DFT results

Calculations on a (11$\bar{2}$0) slab of F6 Fe1 Li1 Rb2 in P$\bar{3}$m1 (6.1-Å-thick slab) with GGA-PBEsol yield a net magnetization of 0.50 μB per atom.
Calculations on a (100) slab of Ta1 V1 in Cmmm (4.8-Å-thick slab) with GGA-PBE yield a mean nearest-neighbour (NN) spacing of 2.598 Å, a slab thickness between the outermost nuclei of 2.930 Å and a minimum interatomic distance of 2.559 Å.
Calculations on a neutral Li interstitial defect in As6 Ga5 In1 in P3m1 (36-atom host supercell, chemical potentials taken from the elemental phases) with r²SCAN (remark: doubtful) yield a formation energy of 0.25 eV.
With r²SCAN, we obtain for Al10 Cu1 Li1 O16 in P2/m (remark: doubtful) a computed width of the largest electronic gap close to E$_{F}$ of 1.136 eV.
Calculations on the (0001) surface of TaGe2 in P6222 (6.7 Å film) with GGA-PBEsol yield a work function Φ of 4.38 eV.
With PBE+D4, we obtain for a film with its surfaces parallel to the (11$\bar{2}$0) planes of Al4 As2 P1 Sb1 (with a thickness of about 8 Å, orientation given in the ordered crystal's own axes) a computed E$_{g}$^dir of 1.251 eV.
With DFT-LDA, we obtain for a (110) slab of Au1 Co1 Si2 in Pmc2$_{1}$ (9.0-Å-thick slab) a work function Φ of 5.06 eV.
With PBE+D3, we obtain for Ba6 Bi1 Na2 O12 Sb1 in R$\bar{3}$ (remark: doubtful: it includes the strain energy of another functional's geometry) an energy relative to the composition-weighted average of NaBa$_{3}$BiO$_{6}$ and NaBa$_{3}$SbO$_{6}$ in their R$\bar{3}$c forms of 0.642 meV/atom.
Calculations on the (11-20) surface of Sr2F3Cl in R3m (8.3 Å film) with PBEsol+D3(BJ) yield an electron affinity χ of 0.58 eV.
With DFT-LDA, we obtain for As1 H1 O5 Zn2 in P$\bar{1}$ a computed width of the largest electronic gap close to E$_{F}$ of 2.383 eV and a computed HOMO-LUMO gap of 2.383 eV.
Calculations on the (101) surface of LaCo2Ge2 in I4/mmm (3.8 Å film) with r²SCAN (remark: doubtful: it includes the strain energy of another functional's geometry) yield a surface energy per unit area of 1.42 J m-2.
Calculations on P incorporated on the C sublattice (next to 2 Hf and 4 Ta) in C4 Hf1 Ta3 in R$\bar{3}$m (+3% biaxial strain in the (111) plane, 1/16 doping) with r²SCAN yield a near-Fermi-level density of states (DOS, window half-width ≈ 0.4 eV) of 0.302 states/eV per atom.
With rVV10, we obtain for a neutral Se vacancy defect (site 1 of 3) in Bi4 Se3 Te3 in Cm (cell size N$_{atoms}$ = 30) a computed HOMO-LUMO gap of 0.000 eV.
Calculations on a film with its surfaces parallel to the (010) planes of Al1 As3 Ga1 In1 (t$_{film}$ ≈ 10 Å, surface ∥ parent {100}_tet, Sb replacing the outermost As) with PW91 yield a VBM depth below vacuum of 4.42 eV.
With GGA-PBE, we obtain for B incorporated on the C sublattice (site 3 of 5) in C5 Si4 Sn1 in P3m1 (1 in every 15 substituted) a lattice constant a of 3.206 Å, a unit-cell edge length c of 13.22 Å, a ⟨d$_{NN}$⟩ (dopant site, 4-fold coordination) of 1.977 Å and a relative change in mean atomic volume of 1.385 %.
Calculations on a (001) slab of In1 N3 Sc2 in Immm (9.6-Å-thick slab) with GGA-PBEsol yield a VBM depth below vacuum of 3.79 eV.
With GGA-PBEsol, we obtain for RuRh in R-3m an E$_{f}$ of 0.05 eV/atom.
With LDA (VWN), we obtain for a (001) slab of rock-salt titanium nitride (10.4-Å-thick slab) (remark: doubtful: it includes the strain energy of another functional's geometry) a surface energy per unit area of 1.70 J m-2.
Calculations on Be4 S1 Se3 in P$\bar{4}$3m with optB88-vdW yield a volume of 16.7 Å^3/atom.
Calculations on a neutral S antisite on the Se site in a sheet of Ga2 S1 Se1 (36-atom host supercell, chemical potentials taken from the elemental phases) with r2SCAN+D3(BJ) (remark: doubtful: it includes the strain energy of another functional's geometry) yield a formation energy of -0.35 eV.
With GGA-PBEsol, we obtain for Sn incorporated on the Zr sublattice in C1 N1 Ti1 Zr1 in R3m (1 in every 7 substituted) a near-Fermi-level density of states (DOS, window half-width ≈ 0.4 eV) of 0.307 states/eV per atom.
With HSE06@PBE, we obtain for Ge1 Si3 in Cmcm a computed E$_{g}$^dir of 1.153 eV.
With r²SCAN, we obtain for a two-dimensional (2D) nanosheet of S5 Te3 W4 (remark: doubtful: it includes the strain energy of another functional's geometry) an enthalpy of mixing from the two-dimensional end members WTe$_{2}$ and WS$_{2}$ of the same structure type of -31.45 meV/atom.
With GGA-PBE, we obtain for the (11-20) surface of In2GaPAs2 in P3m1 (4.2 Å film) a VBM depth below vacuum of 5.28 eV.